Simulation summary

Within r²SCAN, ScBe2CN (P3m1) is found to have a G-modulus of 185 GPa and an elastic modulus of 425 GPa.
Within r²SCAN+U, vanadium monoxide (P42/mmc, tetragonal) is found to have a G-modulus of 60 GPa and an elastic modulus of 159 GPa.
Within r²SCAN+U, Li5Ni6O9 (P1) is found to have a G-modulus of 73 GPa and an elastic modulus of 189 GPa.
Within r²SCAN, CoFeGeTi (F-43m, cubic) is found to have a G-modulus of 108 GPa and an elastic modulus of 271 GPa.
Ni3O4 (C2/m, monoclinic) was studied in r²SCAN+U, where its G-modulus equals 58 GPa and its elastic modulus equals 159 GPa.
Within r²SCAN, CuS4Sc2 (Fd-3m, cubic) is found to have a G-modulus of 29 GPa and an elastic modulus of 78 GPa.
O5Sc2Se (P21/c, monoclinic) was studied in r²SCAN+rVV10, where its G-modulus equals 54 GPa and its elastic modulus equals 136 GPa.
As2Li2Mg (C2/m, monoclinic) was studied in r²SCAN+rVV10, where its G-modulus equals 26 GPa and its elastic modulus equals 68 GPa.
CaMoO3 (Pnma) was studied in r²SCAN+U, where its G-modulus equals 83 GPa and its elastic modulus equals 216 GPa.
Within r²SCAN, Al12Na10Ni7O36 (C2/m, monoclinic) is found to have a G-modulus of 80 GPa and an elastic modulus of 199 GPa.
Heusler Co2FeIn (Fm-3m) was studied in r²SCAN, where its G-modulus equals 75 GPa and its elastic modulus equals 194 GPa.
Within r²SCAN, MnPd (P4/mmm, tetragonal) is found to have a G-modulus of 64 GPa and an elastic modulus of 164 GPa.
Within r²SCAN, CoLa (I41/amd, tetragonal) is found to have a G-modulus of 12 GPa and an elastic modulus of 32 GPa.
Within r²SCAN, rhodium vanadate (Pnc2, orthorhombic) is found to have a G-modulus of 89 GPa and an elastic modulus of 234 GPa.
Within r²SCAN, CoFeTe2 (Pc, monoclinic) is found to have a G-modulus of 9 GPa and an elastic modulus of 23 GPa.
Tb13Cr3Ge2Te12 (P4mm) was studied in r²SCAN, where its G-modulus equals 34 GPa and its elastic modulus equals 88 GPa.
K2O9Se2V (P212121, orthorhombic) was studied in r²SCAN+U+rVV10, where its G-modulus equals 15 GPa and its elastic modulus equals 42 GPa.
Within r²SCAN, Na4O5W (P21/c, monoclinic) is found to have a G-modulus of 48 GPa and an elastic modulus of 115 GPa.
Fe4Ni3PtSi16 (P4/mmm, tetragonal) was studied in r²SCAN, where its G-modulus equals 62.8 GPa and its elastic modulus equals 169 GPa.
Within r²SCAN, BeO3Si (C2/m, monoclinic) is found to have a G-modulus of 160 GPa and an elastic modulus of 389 GPa.
MnRe2V (Fm-3m, cubic) was studied in r²SCAN, where its G-modulus equals 104 GPa and its elastic modulus equals 276 GPa.
CuNa2O2 (Immm, orthorhombic) was studied in r²SCAN+U, where its G-modulus equals 26 GPa and its elastic modulus equals 70 GPa.
Within r²SCAN+U, MgMo3O6 (Pc, monoclinic) is found to have a G-modulus of 66 GPa and an elastic modulus of 177 GPa.
Mn2Co4SiP (P4/mmm) was studied in r²SCAN, where its G-modulus equals 111 GPa and its elastic modulus equals 288 GPa.